Computed values

ZnSiN2 [P3m1] (at 3 GPa) was studied in r2SCAN0, where its calculated band-gap energy equals 3.15 eV.
Sc$_{3}$ZrO [Pm$\bar{3}$m, cubic] was studied in PET-OMAD-S (machine-learned potential), where its G$_{Hill}$ equals 31.64 GPa, its Hill Young's modulus E$_{H}$ equals 84.52 GPa, its stiffness matrix element C11 equals 103.0 GPa, its stiffness matrix element C12 equals 77.19 GPa, its stiffness matrix element C44 equals 56.69 GPa and its Poisson's ratio (Voigt–Reuss–Hill average) equals 0.336.
Within HSE06, Mg9InSi2 [P4/mmm] (remark: doubtful: it includes the strain energy of another functional's geometry) is found to have a formation energy from the elements of -0.02 eV per atom.
Within EV93, AuPbAsO$_{4}$ [P$\bar{1}$, triclinic] (remark: doubtful) is found to have a harmonic average of the effective mass of holes over crystal directions of 1.954 m₀.